Simulation summary

Formula  Case  Method  Remark  d_min(H_ads-O_surf) [Å]
atomic H adsorbed on TiN(111), with a full layer of O in the places of the next N  1.08/nm² coverage  RPBE  an idealized termination  0.97
atomic H adsorbed on chlorinated rutile TiO2(110), with 2.6 terminal Cl and 2.6 bridging Cl per nm²  0.87/nm² coverage  r2SCAN+rVV10  a self-trapped state could be lower; the gap nearly closes, so it's sensitive to the cell and method  0.98